Compound	Space group	System	Functional	Result
β-Ga2O3	C2/m	N on O's site next to interstitial Ga, charge +2, on the Ga site with 4 O at 1.84 to 1.87 Å and the O site with 3 Ga at 1.84 to 1.94 Å	r2SCAN	q_Bader(Ga) for one atom 1.3 Å from the defect center 1.81 e; q_Bader(Ga) for one atom 1.4 Å from the defect center 1.74 e; q_Bader(O) averaged over 2 atoms 2.3 Å from the defect center -1.29 e; q_Bader(O) for one atom 2.4 Å from the defect center -1.29 e; q_Bader(Ga) for one atom 2.7 Å from the defect center 1.96 e; q_Bader(Ga) for one atom 2.8 Å from the defect center 1.96 e
InGaZnO4	P2/m, No. 10	H interstitial defect paired with an O interstitial (H_i–O_i), Ga and Zn ordered in rows, charge -1, atom: Ga with 6 O at 1.92 to 2.11 Å, 1.9 Å from the defect	r2SCAN	ground-state Bader charge of Ga 1.97 e; Bader charge difference Δq of Ga (defective minus pristine crystal) 0.04 e